Calculated properties

CaMgO4 [P21/c]; HSE06; energy of mixing from MgO2 and CaO2 in the Pa-3 structure 28.22 meV/atom